With PET-OMat-S (machine-learned potential), we obtain for the Zn_Al defect in aluminum selenide [I41md, No. 109] (1 of 16 replaced) a substitutional energy of 1.15 eV.
Calculations on the Ta_Ti defect in MgAgAs-type TiPtGe (1 of 8 replaced) with LAK (remark: doubtful: it includes the strain energy of another functional's geometry) yield a substitutional energy of 1.84 eV.
With hybrid DFT (HSE06), we obtain for the Mn_Ni defect in IrNi3Si4 [R3, No. 146] (1 of 12 replaced) (remark: doubtful: it includes the strain energy of another functional's geometry) a substitutional energy of 1.16 eV.
Calculations on Cu substituting for Al in B2 PdAl [Pm-3m] (1 in 16) with DFT (r2SCAN) (remark: doubtful) yield a substitutional energy of 0.83 eV.